Calculations on tetragonal Sr3ScIn12 [P4/mmm] with HSE yield an electronic density of states near the Fermi level (within about 0.4 eV) of 0.443 states/eV per atom.